Cd2HgF6 (Immm) (+2% biaxial strain in the (100) plane) was studied in LDA, where its lattice constant a equals 3.695 Å, its lattice constant b equals 5.475 Å, its lattice constant c equals 11.59 Å, its density equals 7.643 g/cm³, its mean distance to the nearest neighbour equals 2.307 Å and its shortest distance from Cd to its first shell of neighbours equals 2.292 Å.